Simulation summary

A vacant Ti site in rutile (titanium dioxide) (charge 0, spin 1, about C1 symmetry, nucleus: Ti with 6 O at 1.75 to 2.41 Å, 3.12 Å from the atom with the most spin) was studied in HSE06 (remark: the state is in doubt), where its smallest-magnitude principal value of the ⁴⁷Ti hyperfine tensor equals 0.25 MHz, its ⁴⁷Ti hyperfine matrix eigenvalue with the second-largest absolute value equals 0.30 MHz, its largest-magnitude principal value of the ⁴⁷Ti hyperfine tensor equals -1.68 MHz and its core correction A1c to the isotropic ⁴⁷Ti HFCC equals 0.07 MHz.